DFT results

According to LDA, the (100) surface of Ag2PdSn [Pmmn] (7.0 Å film) has a mean nearest-neighbour distance of 2.741 Å, a height difference between the highest and lowest nuclei in the film of 4.805 Å and a minimum distance between any two atoms of 2.674 Å.